DFT results

alpha-GaN, defect pair of a substitutional zinc impurity at the gallium site and a substitutional zinc impurity at the gallium site, charge 0, spin 1, about Cs symmetry, nucleus: Zn with 4 N at 1.99 to 2.06 Å, part of the defect, 2.06 Å from the atom with the most spin, mean of 2 alike
functional: HSE06
remark: probably depends on the cell's size; the isotropic part lacks core polarization
⁶⁷Zn Fermi contact parameter a: -28.3 MHz
⁶⁷Zn anisotropic hyperfine constant b (A∥ = a + 2b): 2.86 MHz

InGaZnO4 [P2/m], interstitial nitrogen, Ga and Zn ordered in rows, charge 0, spin 1/2, about Cs symmetry, nucleus: Zn with 4 O at 1.96 to 1.99 Å, 3.22 Å from the atom with the most spin, mean of 2 alike
functional: HSE06
remark: the isotropic part lacks core polarization
⁶⁷Zn Fermi contact parameter a: -0.49 MHz
⁶⁷Zn anisotropic hyperfine constant b (A∥ = a + 2b): 0.15 MHz